Computed values

Calculations on SrCa2Mg3O6 [C2/m] with vdW-DF-cx yield a hole effective mass (harmonic mean over directions) of 0.876 mₑ.
Calculations on a V_Lu× center in LuYO₃ [R3c] (pure-element reservoirs, 30-atom supercell) with PET-OMat-S (machine-learned potential) yield a formation energy of 13.14 eV.
Calculations on MgCd3Zn2Te6 [Cm] with MACE-MPA-0 (machine-learned potential) yield a formation enthalpy of -0.55 eV atom⁻¹.
Calculations on a (111)-oriented surface of Rh₆Mg₂C [Fm-3m] (d_slab = 4.5 Å) with r2SCAN+D3(BJ) yield an E_vac − EF of 4.73 eV.